According to rev-vdW-DF2, the ScBr3 adsorbate on the Al/Sc-terminated Al3Sc(111) slab with a pre-existing Sc adlayer of 10.3 atoms nm⁻² (1.16 nm² cell) (remark: an adsorbed state may be short-lived; it may split as it lands) has a shortest bond from adsorbate Sc to surface Sc of 2.89 Å, a minimum adsorbate–surface Br–Sc distance of 2.64 Å and an internal Sc-Br bond length of the adsorbate of 2.65 Å.